La2Ru5Ga2 (space group R-3m), (0001) surface | r²SCAN | adsorption energy of whole N2 in r2SCAN -2.02 eV
BaSr(O2)2 (space group P4/mmm), (001) surface | r²SCAN | surface energy 0.33 J/m²
cubic LiBiSe₂ (space group Fd3̄m) | r²SCAN | binding energy of a hydrogen-like acceptor 1.9 meV | orbital radius of a hydrogen-like acceptor 31.5 Å | static permittivity that screens a point charge 113.1
triclinic La₈PdTa₆MoO₃₂(001) surface (space group P1) | r²SCAN (remark: may be polar) | surface energy 1.09 J/m²
tetragonal ZnHfTe (space group P4/nmm) | r²SCAN+rVV10 | energy of formation -0.37 eV per atom
fluorite-type ScH2 (space group Fm-3m), no spin | r²SCAN | theoretical band gap 0.00 eV
monoclinic LaZr₃N₅ (space group P2/m) | r²SCAN | density 5.87 g/cm³ | energy above competing phases 151 meV/atom | cohesive energy 6.67 eV/atom
trigonal NaSc₃Ga₄Hf₂N₁₀ (space group P3m1) | r²SCAN | bulk modulus 173 GPa
cubic LaRuGe₃(110) surface (space group Pm3̄n) | r²SCAN (remark: perhaps lowered by a distortion) | surface energy 1.06 J/m²
hexagonal In₂Mo₄N₃ (space group P6̄m2) | r²SCAN | shear modulus 114 GPa | Young's modulus 288 GPa
Pd4AgHg3 (space group P4/mmm), (112) surface | r²SCAN | surface energy 0.99 J/m²
triclinic Cu₂(SeO₂)(SeO₄)₂ (space group P1) | r²SCAN+U+rVV10 | volume 13.8 Å³ per atom